Simulation summary

Formula; Space group; Functional; Volume dependence of the magnetic moment, ∂ln m/∂ln V; Inverse volume compressibility [GPa]
FeCu2Al4; R-3m; r2SCAN; 1.98; 120
MnAgAl2; P4/mmm; r2SCAN; 1.02; 106
VMnCoPt; Pmmm; r2SCAN; 1.14; 159
CrTeSe4; C2/m; r²SCAN+rVV10; 0.40; 24.6
Sc3Zr3RuBi2; P-62m; r2SCAN; 2.93; 85.0
CrRuIr2; Pmm2; r2SCAN; 2.97; 290
CrZrTaO6; P42nm; r²SCAN+U; 0.22; 222
MnPS; P21/c; r2SCAN; 1.22; 105
BaSr8In2; C2/m; r2SCAN; 0.51; 13.8
Mn3NiAs4; P2/m; r2SCAN; 0.98; 61.3
C2H6NiO6; P21/c; r²SCAN+U+rVV10; 0.00; 35.7
VFe14Ga; Cmmm; r2SCAN; 0.69; 166
La2Rh4GeAs3; P-4m2; r2SCAN; 5.21; 140
ZrCoNiSi2; I-4m2; r2SCAN; 1.67; 179
Sr5ZnGa2; I4/mcm; r2SCAN; 0.07; 23.6
Ti2Te3; C2/m; r2SCAN; 0.71; 45.8